DFT results

Compound & Symmetry & Case & experiment & Functional & Remark & Result \\
\hline
rhombohedral ordered CdS0.6Se0.4 & R3m & In replacing Cd (In_Cd) (site 1 of 5), doped with 6.67% indium & - & DFT-PBE & doubtful: the moment doesn't fit the electron count, so bands are partly filled on this k-mesh & net spin moment of the cell 0.557 μB; largest spin moment on one atom 0.064 μB \\
monoclinic GeSi2N4 & Pm & neutral N monovacancy (V_N) (site 1 of 8), supercell size: 28 atoms & - & DFT-PBEsol & - & mean outward shift of the defect site's first shell of neighbours -0.109 Å; largest shift of a host atom 0.433 Å \\
fcc palladium(001) slab & - & 17.7 Å slab & Pd (fcc, Fm-3m): mean surface energy = 2.1 J/m² & DFT-PBE & - & surface energy 1.57 J/m² \\
wurtzite lithium bromide(10-10) slab & - & 14.3 Å slab & bulk LiBr (Fm-3m): band gap = 7.9 eV & DFT-PBEsol & - & computed smallest direct gap 4.818 eV \\
NiAs-type chromium monotelluride(10-10) slab & P6_3/mmc & 14.3 Å slab & - & DFT-PBE & - & net magnetic moment 1.97 μB per atom \\
rhombohedral Al2Ga2ZnPt & R3m & - & - & DFT-PBEsol & - & density of states within about 0.4 eV of the Fermi level 0.322 states/eV per atom \\
AgZn3 & P-6m2 & (11-20) surface, 4.3 Å film & - & MACE-MPA-0 (machine-learned potential) & - & surface energy 0.78 J/m² \\
Y2Si3N4O3 melilite(100) slab & - & 7.6 Å slab & - & HSE06@PBE & - & ionization potential 5.16 eV \\
rhombohedral Bi2Te3 (bismuth telluride) & R-3m & - & smallest direct gap = 0.18 eV & PBE0@PBE & - & computed smallest direct gap 0.973 eV \\
AlN (aluminum nitride) & - & (10-10)-cut slab, thickness ≈ 14 Å & - & PBE+D3 & - & electron affinity 2.99 eV \\
triclinic WNbZr2C4 & P-1 & - & - & SevenNet-l3i5 (machine-learned potential) & - & volume 12.0 Å³ per atom \\
MgZn4S4Se & Cm & - & - & DFT-PBEsol & - & lattice constant a 6.673 Å; lattice constant b 3.852 Å; lattice constant c 16.06 Å \\
monoclinic ZnN2H4Se & P2_1 & Cu replacing Zn (Cu_Zn), 1/4 substitution & - & DFT-r2SCAN & doubtful: the cell isn't fully relaxed & net spin moment of the cell 0.333 μB; largest spin moment on one atom 0.181 μB \\
monoclinic ordered Ge0.2Si0.8 & Cm & - & Ge0.2Si0.8 (alloy, amorphous): optical gap = 1.62 eV (film, hydrogenated (a-Si1-xGex:H), glow discharge) & PW91 & - & computed widest gap near the Fermi level 0.578 eV; computed gap between filled and empty levels 0.578 eV \\
face-centered cubic cobalt(111) slab & - & 8.1 Å slab & - & DFT (LDA) & - & net magnetic moment 1.66 μB per atom \\
trigonal W3NbS2Se6 & P3m1 & neutral Se monovacancy (V_Se) (site 5 of 6), supercell size: 36 atoms & - & GFN1-xTB (tight binding) & - & density of states within about 0.4 eV of the Fermi level 0.389 states/eV per atom \\